Computed values

Al<sub>5</sub>Fe<sub>4</sub>Nb (Cmmm) by DFT-r2SCAN => net spin moment 0.00 μB per atom